Computed values

Q: What does r2SCAN-D4//ωB97X-D3(BJ) give for the dissociative (e,2e) reaction of gas-phase SeO2Cl leading to neutral SeOCl and the O⁺ ion (remark: not checked against measurements)?
A: The 0 K thermochemical limit for the reaction is 16.33 eV.

Task: estimate the LAK on r2SCAN geometries result for a Ga atom (bonded to 4 O; 3.33 Å from the defect) at interstitial H (charge -1; as H on metal; nearest metals In at 1.9 Å, In at 2.0 Å, Zn at 3.3 Å, Zn at 3.3 Å and Ga at 3.3 Å) in amorphous InGaZnO4 (remark: such values missed their lab check; a learned potential made the glass; usually not the lowest form at this charge).
Answer: ⁷¹Ga quadrupole coupling constant (C_Q) 21.4 MHz

Task: estimate the transition-state theory on optB88-vdW//r2SCAN+rVV10 result for tetrakis(dimethylamido)hafnium adsorbed on a full inhibitor layer of hexafluoroacetylacetone (enol) (bound by Hhfac + NH2* → C5HO2F6* + NH3; 1.7 per nm²), less one molecule per cell, on amorphous Si3N4 with 4.3 NH2 and 4.3 NH per nm² (1.16 nm² cell) (remark: not checked against measurements; one patch of a glass that a learned potential made; the slab has a lower form; with estimated vibrations).
Answer: activation energy of non-dissociative desorption at 250 °C (Arrhenius) 1.21 eV, log10 of the rate constant for non-dissociative desorption in s⁻¹ at 150 °C 4.7, log10 of the rate constant for non-dissociative desorption in s⁻¹ at 250 °C 7.5 and log10 of the rate constant for non-dissociative desorption in s⁻¹ at 350 °C 9.3

Task: estimate the transition-state theory on optB88-vdW//r2SCAN+rVV10 result for the reaction O-H* + RuO4 → O-RuO3(OH)* at a full inhibitor layer of benzotriazole (bound by benzotriazole + OH* → C6H4N3* + H2O; 2.1 per nm²) on amorphous SiO2 with 4.1 OH per nm² (1.45 nm² cell, gas at 10 Pa) (remark: not checked against measurements; one patch of a glass that a learned potential made; the slab has a lower form; with estimated vibrations).
Answer: log10 of the first-order rate constant for reaction of the adsorbed species, in s⁻¹, at 250 °C -2.2